Simulation summary

DFT-r2SCAN run on SrCu2Si [R-3m] finished: formation enthalpy = -0.32 eV per atom